Calculated properties

Br substituting for O in LiNbO3-type MgTiO3 (space group R3c) (1 in 24) was studied in vdW-DF-C09 (remark: doubtful: it includes the strain energy of another functional's geometry), where its ΔE<sub>sub</sub> equals 6.1 eV. Within HSE06, a neutral Ti vacancy (15-fold site) in Ti10ZnSb5 (space group C2) (32-atom cell, from the pure elements) (remark: doubtful: it includes the strain energy of another functional's geometry) is found to have a formation energy E<sub>f</sub> of 1.9 eV.